DFT results

With OFR2, we obtain for the point defect Cd(Nb) in monoclinic AlNbO4 (25% Cd substitution) a calculated largest eigenvalue gap in the neighborhood of the Fermi level of 2.228 eV and a calculated energy of the lowest unoccupied state relative to the highest occupied state of 0.789 eV. With HSE, we obtain for the point defect V(Cr)× in rhombohedral ZnB2CrO6 (R-3) (pure-element reservoirs, 40-atom supercell) (remark: doubtful: it includes the strain energy of another functional's geometry) an energy of formation of 13.37 eV.